According to HISS, a stack of SiO2 on Si(111) (model 2) (interface no. 2) (remark: one small model of the interface; the same calculation in HSE06 missed its lab check) has a valence band offset (VBM of Si less that of amorphous SiO2) of 4.10 eV and a conduction band offset (CBM of amorphous SiO2 less that of Si) of 3.04 eV.
At the HSE06 level, a stack of La-doped HfO2/SiO2 on Si(001) (interface 2, the first interface of SiO2 with HfO2) (remark: one small model of the interface; this method missed its lab check) shows a valence band offset (VBM of amorphous SiO2 less that of amorphous HfO2) of -1.36 eV and a conduction band offset (CBM of amorphous HfO2 less that of amorphous SiO2) of -0.56 eV.
At the TASK level, a stack of amorphous Al2O3 on SnO(001) (interface no. 1) (remark: one small model of the interface; the same calculation in HSE06 missed its lab check) shows a valence band offset (VBM of SnO less that of amorphous Al2O3) of 2.58 eV and a conduction band offset (CBM of amorphous Al2O3 less that of SnO) of 3.11 eV.
At the r2SCAN level, an Al2O3/SiO2 stack on a (001)-oriented silicon substrate, with SiO2 next to the silicon (interface 1, the upper (001) face of Si against SiO2) (remark: one small model of the interface; the same calculation in HSE06 missed its lab check) shows a valence band offset (VBM of Si less that of amorphous SiO2) of 3.21 eV and a conduction band offset (CBM of amorphous SiO2 less that of Si) of 2.40 eV.
According to r2SCAN, a layer stack of GeO2 on the (001) surface of germanium (interface no. 2) (remark: one small model of the interface; the same calculation in HSE06 missed its lab check) has a valence band offset (VBM of Ge less that of amorphous GeO2) of 2.48 eV and a conduction band offset (CBM of amorphous GeO2 less that of Ge) of 1.20 eV.
At the TASK level, a stack of pseudomorphic GaP on Si(001) (interface 2) (remark: the same calculation in HSE06 missed its lab check) shows a valence band offset (VBM of Si less that of GaP) of 0.85 eV.
At the HISS level, a stack of orthorhombic HfO2(100) on amorphous SiO2 (interface no. 1) (remark: one small model of the interface; the same calculation in HSE06 missed its lab check) shows a valence band offset (VBM of orthorhombic HfO2 less that of amorphous SiO2) of 0.60 eV and a conduction band offset (CBM of amorphous SiO2 less that of orthorhombic HfO2) of 1.03 eV.
At the TASK level, a stack of HfO2 on GaN(0001) (interface 1: HfO2/GaN(0001), Ga-face GaN) (remark: one small model of the interface; the same calculation in HSE06 missed its lab check) shows a valence band offset (VBM of GaN less that of amorphous HfO2) of 0.92 eV and a conduction band offset (CBM of amorphous HfO2 less that of GaN) of 1.29 eV.